Computed values

1. gaseous IrO(OH), name: hydroxooxoiridium: ωB97M-V//ωB97X-D3(BJ) change in the cation's energy on relaxing from the neutral's geometry -0.07 eV, change in the anion's energy on relaxing from the neutral's geometry -0.67 eV
2. gaseous ZnMe2(PH3), name: dimethyl(phosphine)zinc: ωB97M-V//ωB97X-D3(BJ) change in the cation's energy on relaxing from the neutral's geometry -1.01 eV
3. gaseous NbOF2, name: difluorooxoniobium: ωB97M-V//ωB97X-D3(BJ) change in the cation's energy on relaxing from the neutral's geometry -0.38 eV, change in the anion's energy on relaxing from the neutral's geometry -0.11 eV
4. gaseous Zn(NCO), name: (isocyanato)zinc: ωB97M-V//ωB97X-D3(BJ) change in the cation's energy on relaxing from the neutral's geometry -0.28 eV, change in the anion's energy on relaxing from the neutral's geometry -0.28 eV
5. gaseous PtOBr, name: bromooxoplatinum: ωB97M-V//ωB97X-D3(BJ) (remark: a ground state's spin is unsure; spin-contaminated) change in the cation's energy on relaxing from the neutral's geometry -0.11 eV, change in the anion's energy on relaxing from the neutral's geometry -0.63 eV
6. gaseous Mo(NCMe), name: (acetonitrile)molybdenum: ωB97M-V//ωB97X-D3(BJ) change in the cation's energy on relaxing from the neutral's geometry (the cation is rearranged) -1.62 eV
7. gaseous Ru(CO)3(PMe3), name: tricarbonyl(trimethylphosphine)ruthenium: ωB97M-V//ωB97X-D3(BJ) change in the cation's energy on relaxing from the neutral's geometry -1.04 eV, change in the anion's energy on relaxing from the neutral's geometry -0.42 eV
8. gaseous W(CO)2(N2), name: dicarbonyl(dinitrogen)tungsten: ωB97M-V//ωB97X-D3(BJ) change in the cation's energy on relaxing from the neutral's geometry -0.37 eV, change in the anion's energy on relaxing from the neutral's geometry -0.05 eV
9. gaseous CHF2Br, name: bromodifluoromethane: ωB97M-V//ωB97X-D3(BJ) change in the cation's energy on relaxing from the neutral's geometry -0.41 eV
10. gaseous CHI2, name: diiodomethyl radical: ωB97M-V//ωB97X-D3(BJ) change in the cation's energy on relaxing from the neutral's geometry -0.08 eV, change in the anion's energy on relaxing from the neutral's geometry -0.91 eV
11. gaseous SbH2(NMe2), name: (dimethylamido)dihydridoantimony: ωB97M-V//ωB97X-D3(BJ) change in the cation's energy on relaxing from the neutral's geometry -0.67 eV
12. gaseous BeH2, name: beryllium dihydride: ωB97M-V//ωB97X-D3(BJ) change in the cation's energy on relaxing from the neutral's geometry (the cation is in loosely held pieces) -1.42 eV